DFT results

| compound | symmetry | case | method | remark | result | experiment |
|---|---|---|---|---|---|---|
| intermetallic Ti<sub>2</sub>Mo<sub>3</sub> | C2/m | (100) slab, 19.0 Å film | PET-OMAD-S (machine-learned potential) | - | surface energy per unit area 2.27 J m⁻² | - |
| intermetallic Sr<sub>3</sub>Ag<sub>2</sub>In<sub>9</sub> | C2/m | neutral H interstitial, 28-atom cell | GGA-PBEsol | - | mean density of states in a window of roughly ±0.4 eV centred on E<sub>F</sub> 0.293 states/eV per atom | - |
| NaHgF3 | R3c | neutral Na-on-Hg antisite, 40-atom cell, from the pure elements | HSE | doubtful: it includes the strain energy of another functional's geometry | formation enthalpy -0.75 eV | - |
| intermetallic NiCu<sub>3</sub>Al<sub>2</sub> | P3m1 | Si substituting for Al (site 3 of 4), 25% Si | r²SCAN+rVV10 | - | spin polarisation in the vicinity of the Fermi level -16.48 %; maximum local spin moment 0.554 μ_B | - |
| intermetallic MoRuRhCo | Pm | neutral vacant Ru site (next to 2 Co, 4 Mo, 4 Rh and 2 Ru), 32-atom cell, from the pure elements | HSE | doubtful: it includes the strain energy of another functional's geometry | formation enthalpy 2.79 eV | - |
| intermetallic MoRu<sub>2</sub>Ni<sub>2</sub> | I4mm | (110) slab, 7.4 Å film | r²SCAN+rVV10 | - | surface energy per unit area 3.09 J m⁻² | - |
| platinum vanadium selenide (PtV<sub>2</sub>Se<sub>6</sub>) | C2/m | neutral interstitial vanadium, 27-atom cell, from the pure elements | r²SCAN+D3(BJ) | - | formation enthalpy -1.61 eV | - |
| rubidium selenide (RbSe) | P31m | Bi substituting for Se (site 2 of 2), 1 in 18 | ωB97X | - | calculated energy of the lowest unoccupied state relative to the highest occupied state 4.985 eV; net spin magnetisation per cell 1 μ_B; maximum local spin moment 0.375 μ_B | - |
| RuNi2Cu2Al5 | - | (110) film, about 8 Å thick (on the ordered crystal's own axes), with Ti for the outermost Al | HSE12s | - | mean density of states in a window of roughly ±0.2 eV centred on E<sub>F</sub> 0.367 states/eV per atom | - |
| lithium scandium bismuth oxide (LiSc<sub>2</sub>BiO<sub>6</sub>) | R3 | Sb substituting for Bi, 14.3% Sb | GW (G₀W₀@r²SCAN) | - | calculated widest DOS gap near the Fermi level E<sub>F</sub> 4.153 eV; calculated energy of the lowest unoccupied state relative to the highest occupied state 4.153 eV | - |
| WNbSe<sub>2</sub>Te<sub>2</sub> | Cm | - | HSE | - | mean density of states in a window of roughly ±0.4 eV centred on E<sub>F</sub> 0.461 states/eV per atom | - |
| high-pressure clinoenstatite (magnesium metasilicate) | - | H substituting for O (4-fold site), 1 in 24 | HSE | - | calculated widest DOS gap near the Fermi level E<sub>F</sub> 3.992 eV; calculated energy of the lowest unoccupied state relative to the highest occupied state 2.309 eV; net spin magnetisation per cell 1 μ_B; maximum local spin moment 0.127 μ_B | undoped MgSiO3 (enstatite, Pbca): band gap = 8.8 eV (300 K, normal-incidence specular reflectance) |